Computed values

According to Boltzmann equation in r2SCAN+rVV10, CdSnP2 (P-4m2) (temperature: 300) has a direction-averaged lattice thermal conductivity κ_L at room temperature from dispersion-corrected r2SCAN of 19.3 W/m-K, a smallest principal value of the lattice thermal conductivity tensor at room temperature from the Boltzmann transport equation with r²SCAN of 17.01 W/m-K, a ratio of largest to smallest principal lattice thermal conductivity at room temperature from the phonon Boltzmann equation at the r²SCAN level of 1.20, a mean fractional phonon linewidth at room temperature from r²SCAN Boltzmann transport calculations of 0.40 % and a coherence fraction κ_C/(κ_P + κ_C) at room temperature from r2SCAN BTE calculations of 0.00 %. Experimentally, CdSnP2 (chalcopyrite, I-42d) has a thermal conductivity of 14 W/(m K) (300 K).
According to Boltzmann equation in r2SCAN+rVV10, CsSbAs (C2/m) (temperature: 300) has a direction-averaged lattice thermal conductivity κ_L at room temperature from dispersion-corrected r2SCAN of 0.90 W/m-K, a smallest principal value of the lattice thermal conductivity tensor at room temperature from the Boltzmann transport equation with r²SCAN of 0.44 W/m-K, a ratio of largest to smallest principal lattice thermal conductivity at room temperature from the phonon Boltzmann equation at the r²SCAN level of 3.42, a mean fractional phonon linewidth at room temperature from r²SCAN Boltzmann transport calculations of 3.27 % and a coherence fraction κ_C/(κ_P + κ_C) at room temperature from r2SCAN BTE calculations of 8.26 %.
According to Boltzmann equation in r2SCAN+rVV10, B1 Se3 W1 (P3m1) (temperature: 300) has a direction-averaged lattice thermal conductivity κ_L at room temperature from dispersion-corrected r2SCAN of 50.8 W/m-K, a smallest principal value of the lattice thermal conductivity tensor at room temperature from the Boltzmann transport equation with r²SCAN of 0.82 W/m-K, a ratio of largest to smallest principal lattice thermal conductivity at room temperature from the phonon Boltzmann equation at the r²SCAN level of 93.04, a mean fractional phonon linewidth at room temperature from r²SCAN Boltzmann transport calculations of 0.20 % and a coherence fraction κ_C/(κ_P + κ_C) at room temperature from r2SCAN BTE calculations of 0.12 %.
At the Boltzmann equation in r2SCAN+rVV10 level, Pd1 Rb2 Sn1 Te4 (I4/mcm) (temperature: 300) shows a direction-averaged lattice thermal conductivity κ_L at room temperature from dispersion-corrected r2SCAN of 0.86 W/m-K, a smallest principal value of the lattice thermal conductivity tensor at room temperature from the Boltzmann transport equation with r²SCAN of 0.58 W/m-K, a ratio of largest to smallest principal lattice thermal conductivity at room temperature from the phonon Boltzmann equation at the r²SCAN level of 2.48, a mean fractional phonon linewidth at room temperature from r²SCAN Boltzmann transport calculations of 2.98 % and a coherence fraction κ_C/(κ_P + κ_C) at room temperature from r2SCAN BTE calculations of 12.72 %.
At the Boltzmann equation in r2SCAN+rVV10 level, O2 W1 (P6_3/mmc) (temperature: 300) shows a direction-averaged lattice thermal conductivity κ_L at room temperature from dispersion-corrected r2SCAN of 172.9 W/m-K, a smallest principal value of the lattice thermal conductivity tensor at room temperature from the Boltzmann transport equation with r²SCAN of 2.68 W/m-K, a ratio of largest to smallest principal lattice thermal conductivity at room temperature from the phonon Boltzmann equation at the r²SCAN level of 96.28, a mean fractional phonon linewidth at room temperature from r²SCAN Boltzmann transport calculations of 0.30 % and a coherence fraction κ_C/(κ_P + κ_C) at room temperature from r2SCAN BTE calculations of 0.00 %.
According to Boltzmann equation in r2SCAN+rVV10, Ag2 Cd1 Ge1 Te4 (I-42m) (temperature: 300) (remark: without scattering by electrons) has a direction-averaged lattice thermal conductivity κ_L at room temperature from dispersion-corrected r2SCAN of 0.80 W/m-K, a smallest principal value of the lattice thermal conductivity tensor at room temperature from the Boltzmann transport equation with r²SCAN of 0.64 W/m-K and a ratio of largest to smallest principal lattice thermal conductivity at room temperature from the phonon Boltzmann equation at the r²SCAN level of 1.37.
According to Boltzmann equation in r2SCAN+rVV10, As2 Te2 W1 (P3m1) (temperature: 300) has a direction-averaged lattice thermal conductivity κ_L at room temperature from dispersion-corrected r2SCAN of 16.6 W/m-K, a smallest principal value of the lattice thermal conductivity tensor at room temperature from the Boltzmann transport equation with r²SCAN of 0.34 W/m-K, a ratio of largest to smallest principal lattice thermal conductivity at room temperature from the phonon Boltzmann equation at the r²SCAN level of 72.13, a mean fractional phonon linewidth at room temperature from r²SCAN Boltzmann transport calculations of 0.40 % and a coherence fraction κ_C/(κ_P + κ_C) at room temperature from r2SCAN BTE calculations of 0.00 %.
At the Boltzmann equation in r2SCAN+rVV10 level, Ga2 Pt1 Te4 (I4/m) (temperature: 300) (remark: relaxed again to a volume 8% larger than its try's) shows a direction-averaged lattice thermal conductivity κ_L at room temperature from dispersion-corrected r2SCAN of 7.1 W/m-K, a smallest principal value of the lattice thermal conductivity tensor at room temperature from the Boltzmann transport equation with r²SCAN of 6.35 W/m-K, a ratio of largest to smallest principal lattice thermal conductivity at room temperature from the phonon Boltzmann equation at the r²SCAN level of 1.17, a mean fractional phonon linewidth at room temperature from r²SCAN Boltzmann transport calculations of 0.73 % and a coherence fraction κ_C/(κ_P + κ_C) at room temperature from r2SCAN BTE calculations of 0.61 %.
At the Boltzmann equation in r2SCAN+rVV10 level, GaGe4As (P3m1) (temperature: 300) shows a direction-averaged lattice thermal conductivity κ_L at room temperature from dispersion-corrected r2SCAN of 43.6 W/m-K, a smallest principal value of the lattice thermal conductivity tensor at room temperature from the Boltzmann transport equation with r²SCAN of 41.36 W/m-K, a ratio of largest to smallest principal lattice thermal conductivity at room temperature from the phonon Boltzmann equation at the r²SCAN level of 1.08, a mean fractional phonon linewidth at room temperature from r²SCAN Boltzmann transport calculations of 0.48 % and a coherence fraction κ_C/(κ_P + κ_C) at room temperature from r2SCAN BTE calculations of 0.36 %.
According to Boltzmann equation in r2SCAN+D4, S1 Si1 (Cmc2_1) (temperature: 300) has a direction-averaged lattice thermal conductivity κ_L at room temperature from dispersion-corrected r2SCAN of 10.2 W/m-K, a smallest principal value of the lattice thermal conductivity tensor at room temperature from the Boltzmann transport equation with r²SCAN of 0.90 W/m-K, a ratio of largest to smallest principal lattice thermal conductivity at room temperature from the phonon Boltzmann equation at the r²SCAN level of 18.20, a mean fractional phonon linewidth at room temperature from r²SCAN Boltzmann transport calculations of 2.77 % and a coherence fraction κ_C/(κ_P + κ_C) at room temperature from r2SCAN BTE calculations of 1.19 %.
According to Boltzmann equation in r2SCAN+rVV10, ruarsite (RuAsS) (P21/c) (temperature: 300) has a direction-averaged lattice thermal conductivity κ_L at room temperature from dispersion-corrected r2SCAN of 35.1 W/m-K, a smallest principal value of the lattice thermal conductivity tensor at room temperature from the Boltzmann transport equation with r²SCAN of 32.14 W/m-K, a ratio of largest to smallest principal lattice thermal conductivity at room temperature from the phonon Boltzmann equation at the r²SCAN level of 1.20, a mean fractional phonon linewidth at room temperature from r²SCAN Boltzmann transport calculations of 0.28 % and a coherence fraction κ_C/(κ_P + κ_C) at room temperature from r2SCAN BTE calculations of 0.40 %.
At the Boltzmann equation in r2SCAN+rVV10 level, Ru2VIn (Fm-3m) (temperature: 300) (remark: without scattering by electrons) shows a direction-averaged lattice thermal conductivity κ_L at room temperature from dispersion-corrected r2SCAN of 12.2 W/m-K, a smallest principal value of the lattice thermal conductivity tensor at room temperature from the Boltzmann transport equation with r²SCAN of 12.20 W/m-K and a ratio of largest to smallest principal lattice thermal conductivity at room temperature from the phonon Boltzmann equation at the r²SCAN level of 1.00.